Computed values

Nb (110)/RbBr (100) interface; r²SCAN+rVV10; minimum interfacial distance 2.80 Å; interface dipole (ID) 2.91 eV